cassiterite (tin(IV) oxide) / r²SCAN (remark: the highest of several in any direction) / LO phonon at Γ: 743 cm⁻¹
rock-salt ytterbium(II) telluride / LDA (remark: the same as its TO mode, since it is a metal in this method) / LO phonon at Γ: 133 cm⁻¹ [observed: zone-centre LO phonon = 145 cm⁻¹ (IR)]